First-principles data

DD-PBE0 gives FrRb2TaO4 in I-42m ((001) plane strained biaxially by -2%) a calculated bandgap energy of 6.60 eV.
hybrid DFT (HSE06) gives ZnS in R3m a calculated bandgap energy of 3.32 eV. As measured, ZnS (phase not stated) has a band gap of 3.6 eV (bulk).
hybrid DFT (HSE06) gives BaZnSi in P6_3/mmc a calculated bandgap energy of 0.00 eV.
TM predicts that AlB2-type ScB2 in P6/mmm (+0.8% biaxial strain in the (0001) plane) has a calculated bandgap energy of 0.00 eV. In the lab, unstrained ScB2 (P6/mmm) shows a band gap of 0 eV (a metal, no gap).
DFT (LDA) predicts that Al4BAs3Sb2 in R3m (under an applied pressure of 2 GPa) has a calculated bandgap energy of 0.00 eV.
hybrid DFT (HSE06) predicts that Al6P2As3Sb in P3m1 has a calculated bandgap energy of 1.13 eV.
LC-ωPBE predicts that ZnAlBiTe in R3m has a calculated bandgap energy of 5.15 eV.
DFT (PBEsol) predicts that BaPtInSn2 in Imm2 has a calculated bandgap energy of 0.00 eV.
AM05 gives InAlN2 in R3m a calculated bandgap energy of 0.52 eV. In the lab, Al0.5In0.5N (alloy, wurtzite, P63mc) shows an optical gap of 2.56 eV (film, sputtered on sapphire, degenerate n-type 10^20-10^21 cm-3, Burstein-Moss shifted).
DFT (PBEsol) gives Be2Zn3SSe4 in R3m (under an applied pressure of 4 GPa) a calculated bandgap energy of 2.05 eV.
r²SCAN+SOC gives WCrB2 in Amm2 a calculated bandgap energy of 0.00 eV.
HSE12+SOC predicts that Ca2PdPtH8 in C2/m has a calculated bandgap energy of 1.97 eV.
hybrid DFT (HSE06) predicts that γ′-Ni3Al in Pm-3m (+3.6% biaxial strain in the (110) plane) has a calculated bandgap energy of 0.00 eV. As measured, unstrained Ni3Al (Cu3Au type, Pm-3m) has a band gap of 0 eV (a metal, no gap).
mTASK gives V2MoO8 in Cmm2 ((001) plane strained biaxially by -2%) a calculated bandgap energy of 2.07 eV.
PBEsol0 predicts that SrMgSe2 in R-3m ((0001) plane strained biaxially by +0.5%) has a calculated bandgap energy of 3.67 eV.
M06-SX gives Zn3SSe2 in P3m1 a calculated bandgap energy of 2.68 eV.